DFT results

| Compound | Space group | Case | Functional | Result |
|---|---|---|---|---|
| GaAl3As4 | #156 | neutral antisite Al on the As sublattice (AlAs) (site 4 of 4), 32-atom cell, from the pure elements | MACE-MPA-0 (machine-learned potential) | formation enthalpy 2.5 eV |
| SrCa2Cu9 | C2/m | (100) surface, 4.2 Å film | r2SCAN | workfunction 3.2 eV |